First-principles data

According to r²SCAN, lithium barium magnesium telluride (Li₂BaMgTe₃) (C2/m) has a volume per atom of 33.2 Å3/atom.